First-principles data

Formula; Symmetry; Case; Theory; Remark; Result
Co1 Pt2 Si4 Ti2; No. 164; -; DFT (r2SCAN); -; "stiffness matrix element C33 244.8 GPa; stiffness matrix element C44 40.19 GPa; Poisson's ratio ν_H in the Hill approximation 0.361; aggregate compressional wave velocity V_P 5.565 km s⁻¹; transverse sound velocity v_t of the polycrystalline aggregate 2.594 km s⁻¹; Debye temperature from elastic constants 348.4 K"
Ba5 S1 Se4; No. 71; -; SevenNet-0 (machine-learned potential); -; lowest Γ-point phonon frequency excluding acoustic modes (imaginary reported as negative) 46.59 cm-1
Sr3IrO6; Fm-3m; -; TPSS; doubtful: it includes the strain energy of another functional's geometry; E_f -1.97 eV/atom
lithium niobate-type MgTiO₃; -; under biaxial strain of +2% in the (0001) plane, other dimensions fixed; rigid-ion Morse (force field); -; "strain energy E_s 11.45 meV per atom; mean biaxial stress (tension positive) 8.513 GPa"
Cu3 Ta1 Zr2; No. 123; -; PET-OMat-S (machine-learned potential); -; E_f -0.01 eV/atom
rock salt YN; No. 225; -; DFT-PBEsol; without LO-TO splitting; top zone-centre optical mode 187 cm-1
Cd5 Te7 Zn2; No. 160; -; hybrid DFT (HSE06); -; E_f -0.58 eV/atom
Ba3 Gd2 Se6; No. 139; same cell size and shape as Ba₃Lu₂Se₆; hybrid DFT (HSE06); -; maximum spin magnetic moment on a single atom 6.870 Bohr magnetons